Computed values

With r²SCAN+rVV10 on rev-vdW-DF2 geometries, we obtain for an ordered monolayer of the phosphonic acid C10H6F17O3P (R-PO(OH)2 → RPO3* + H2, R = 1H,1H,2H,2H-perfluorodecyl) on pristine Rh(111) (molecular coverage 3.22 nm⁻², 2 per periodic cell) (remark: not checked against measurements) a reaction energy per molecule (from the uncoated surface and the gas, negative if favourable) of -1.89 eV and a work function of the uncoated surface of 5.24 eV.

With rev-vdW-DF2, we obtain for an ordered monolayer of the thiol C12H26S (R-SH → RS* + ½ H2, R = dodecyl) on pristine Al(111) (molecular coverage 4.84 nm⁻², 1 per periodic cell) (remark: not checked against measurements; a thicker slab binds a little more weakly) a reaction energy per molecule (from the uncoated surface and the gas, negative if favourable) of -2.08 eV and a reaction energy per area (from the uncoated surface and the gas, negative if favourable) of -10.1 eV/nm².

With BEEF-vdW on rev-vdW-DF2 geometries, we obtain for an ordered monolayer of the amine C12H27N (R-NH2 → RNH2*, R = dodecyl) on bare monoclinic ZrO2(001) (3.73 molecules per nm², 1 per cell) (remark: not checked against measurements; the surface may rebuild to a lower form) a reaction energy per molecule (from the uncoated surface and the gas, negative if favourable) of -1.83 eV.

With rev-vdW-DF2, we obtain for an ordered monolayer of the phosphonic acid C11H23O3P (R-PO(OH)2 → RPO3H* + H*, R = undec-10-enyl, H* on a surface anion) on uncovered (110) surface of TiO2 with the rutile structure (molecular coverage 5.23 nm⁻², 2 per periodic cell) (remark: not checked against measurements; sensitive to the slab's thickness; not every molecule is bonded to the surface; protons moved, so the layer isn't quite the equation's product) a reaction energy per molecule (from the uncoated surface and the gas, negative if favourable) of -2.65 eV and a reaction energy per area (from the uncoated surface and the gas, negative if favourable) of -13.8 eV/nm².

With BEEF-vdW on rev-vdW-DF2 geometries, we obtain for an ordered monolayer of the carboxylic acid C8H8O2 (R-COOH → RCOO* + H*, R = benzyl, H* on a surface anion) on bare rutile SnO2(110) (4.66 molecules per nm², 2 per cell) (remark: not checked against measurements; sensitive to the slab's thickness; not every molecule is bonded to the surface; protons moved, so the layer isn't quite the equation's product) a reaction energy per molecule (from the uncoated surface and the gas, negative if favourable) of -1.65 eV.

Calculations on an ordered monolayer of the sulfonic acid C18H38O3S (R-SO3H → RSO3* + H*, R = octadecyl, H* on a surface anion) on bare α-Al2O3(1-102) (2.74 molecules per nm², 2 per cell) with rev-vdW-DF2 (remark: not checked against measurements) yield a reaction energy per molecule (from the uncoated surface and the gas, negative if favourable) of -4.69 eV and a reaction energy per area (from the uncoated surface and the gas, negative if favourable) of -12.8 eV/nm².

Calculations on an ordered monolayer of the thiol C11H22S (R-SH → RS* + ½ H2, R = undec-10-enyl) on clean RuAl(110) surface (molecular coverage 3.19 nm⁻², 2 per periodic cell) with rev-vdW-DF2 (remark: not checked against measurements; r2SCAN+rVV10's magnetism here may be an artefact) yield a reaction energy per molecule (from the uncoated surface and the gas, negative if favourable) of -2.88 eV, a reaction energy per area (from the uncoated surface and the gas, negative if favourable) of -9.2 eV/nm² and a work function of the uncoated surface of 4.97 eV.

Calculations on an ordered monolayer of the amine C8H19N (R-NH2 → RNH2*, R = octyl) on adsorbate-free wurtzite-structure ZnO(10-10) (molecular coverage 3.98 nm⁻², 2 per periodic cell) with BEEF-vdW on rev-vdW-DF2 geometries (remark: not checked against measurements) yield a reaction energy per molecule (from the uncoated surface and the gas, negative if favourable) of -1.55 eV.